{"compound": "monoclinic HfO2", "system": "carbon–lithium complex (C_O–Li_i), charge 0, spin 1/2, on the O site with 4 Hf at a mean 2.20 Å, about C1 symmetry, nucleus: O with 4 Hf at 2.12 to 2.28 Å, 2.72 Å from the atom with the most spin", "method": "r2SCAN on HSE06 geometries", "remark": "in a test radical the isotropic part was over 25% off the all-electron value", "isotropic part of the ¹⁷O hyperfine tensor [MHz]": -14.0, "¹⁷O anisotropic hfi parameter (A∥ − a)/2 [MHz]": -4.34}